{"compound": "CeTe2", "space_group": "Immm", "method": "r2SCAN+rVV10", "D(E_F) with spin-orbit interaction [per eV per atom]": 0.96}
{"compound": "CaScAu2", "space_group": "P4/mmm", "method": "r2SCAN", "D(E_F) with spin-orbit interaction [per eV per atom]": 0.59}
{"compound": "AuInSn", "space_group": "P-1", "method": "r2SCAN", "D(E_F) with spin-orbit interaction [per eV per atom]": 0.29}
{"compound": "Sc3AgAu2", "space_group": "P-3m1", "method": "r2SCAN", "D(E_F) with spin-orbit interaction [per eV per atom]": 0.66}
{"compound": "NbVNiIr", "space_group": "Pmmm", "method": "r2SCAN", "D(E_F) with spin-orbit interaction [per eV per atom]": 0.68, "E_coh with spin-orbit coupling [eV per atom]": 5.88}
{"compound": "Rh5PdPt6", "space_group": "Immm", "method": "r2SCAN", "D(E_F) with spin-orbit interaction [per eV per atom]": 1.62}
{"compound": "MnAu3Zn2", "space_group": "P4/mmm", "method": "r2SCAN", "D(E_F) with spin-orbit interaction [per eV per atom]": 0.29}
{"compound": "YbCo3P2", "space_group": "Pmmn", "method": "r2SCAN", "D(E_F) with spin-orbit interaction [per eV per atom]": 1.04}
{"compound": "Ti2Ni2Pt2ZnAl", "space_group": "P-4m2", "method": "r2SCAN", "D(E_F) with spin-orbit interaction [per eV per atom]": 0.70, "E_coh with spin-orbit coupling [eV per atom]": 4.96}
{"compound": "AgAuZn2", "space_group": "Fm-3m", "method": "r2SCAN", "D(E_F) with spin-orbit interaction [per eV per atom]": 0.23}
{"compound": "CrIrPt", "space_group": "I4mm", "method": "r2SCAN", "D(E_F) with spin-orbit interaction [per eV per atom]": 0.56, "E_coh with spin-orbit coupling [eV per atom]": 5.28}
{"compound": "Co2RuIr9", "space_group": "P4/mmm", "method": "r2SCAN", "D(E_F) with spin-orbit interaction [per eV per atom]": 0.87, "E_coh with spin-orbit coupling [eV per atom]": 6.08}
{"compound": "Ti2NiIr", "space_group": "Fm-3m", "method": "r2SCAN", "D(E_F) with spin-orbit interaction [per eV per atom]": 0.85, "E_coh with spin-orbit coupling [eV per atom]": 5.74}
{"compound": "Sr3Cu2Sb4", "space_group": "C2/m", "method": "r2SCAN+rVV10", "D(E_F) with spin-orbit interaction [per eV per atom]": 0.011}
{"compound": "Ba3SrIr", "space_group": "Cc", "method": "r2SCAN+rVV10", "D(E_F) with spin-orbit interaction [per eV per atom]": 0.75}
{"compound": "Rh4Ir4Pt5", "space_group": "I4/m", "method": "r2SCAN", "D(E_F) with spin-orbit interaction [per eV per atom]": 1.26, "E_coh with spin-orbit coupling [eV per atom]": 5.58}